Calculated properties

Calculations on VAuGa (P4/nmm) with DFT (r2SCAN) yield a wavelength (dip in reflectance) of 630 nm and a reflectance (dip in reflectance) of 53 %.
With DFT (r2SCAN), we obtain for Sc4Se3S2 (C2/m) a wavelength (dip in reflectance) of 700 nm and a reflectance (dip in reflectance) of 8 %.
Calculations on Sc3RuPt2 (P-3m1) with DFT (r2SCAN) yield a wavelength (dip in reflectance) of 480 nm and a reflectance (dip in reflectance) of 36 %.
Calculations on Mn3FeN4 (I-42m) with DFT (r2SCAN) yield a wavelength (dip in reflectance) of 650 nm and a reflectance (dip in reflectance) of 40 %.
With DFT (r2SCAN), we obtain for Li2AgAl (F-43m) a wavelength (dip in reflectance) of 400 nm and a reflectance (dip in reflectance) of 8 %.
Calculations on Ti2NiIrCu2Al2 (P-4m2) with DFT (r2SCAN) yield a wavelength (dip in reflectance) of 420 nm and a reflectance (dip in reflectance) of 43 %.
With DFT (r2SCAN), we obtain for BiCoS2 (R-3m) a wavelength (dip in reflectance) of 550 nm and a reflectance (dip in reflectance) of 48 %.
With DFT (r2SCAN), we obtain for MgCoNiSn (F-43m) a wavelength (dip in reflectance) of 570 nm and a reflectance (dip in reflectance) of 41 %.
With DFT (r2SCAN), we obtain for Ba3Mg2Ag4Zn2 (P-3m1) a wavelength (dip in reflectance) of 550 nm and a reflectance (dip in reflectance) of 66 %.
Calculations on TaNb4Sn (C2/m) with DFT (r2SCAN) yield a wavelength (dip in reflectance) of 400 nm and a reflectance (dip in reflectance) of 51 %.
With DFT (r2SCAN), we obtain for GdMgPt (P-62m) a wavelength (dip in reflectance) of 670 nm and a reflectance (dip in reflectance) of 55 %.
With DFT (r2SCAN), we obtain for SrPdP (P213) a wavelength (dip in reflectance) of 480 nm and a reflectance (dip in reflectance) of 33 %.